DFT results

Ru-for-Si substitution at the Σ5 (310)[001] STGB of fluorite NiSi2, substituting on the most open Si site, one solute atom per 0.92 nm² by r²SCAN (remark: not checked against measurements) → segregation energy from substitutional solution in the NiSi2 bulk (negative when the solute is bound) -0.44 eV